## B diffusion along the coincidence interface of Ru(0001) with Ta-terminated WC-type TaN(0001), matched at 16:13 surface cells, rotated by 13.9°, TaN strained by 2.2% and 2.2%
r²SCAN results
remark: this method missed its lab check; an idealized interface
energy of the substitutional B above the most stable state of B there: 0.97 eV
energy of the interstitial B above the most stable state of B there: 0.00 eV

## B transport along the (10$\bar{1}$1)/[1$\bar{2}$10] symmetric tilt grain boundary in hexagonal close-packed Ru
r²SCAN results
remark: this method missed its lab check
energy of the substitutional B above the most stable state of B there: 0.38 eV
energy of the interstitial B above the most stable state of B there: 0.00 eV